With DFT (r2SCAN), we obtain for PtAuSbO6 [C2/c] a C11 of 239 GPa, a C12 of 112 GPa, a C13 of 95.3 GPa, a C22 of 307 GPa, a C23 of 99.9 GPa and a C33 of 185 GPa.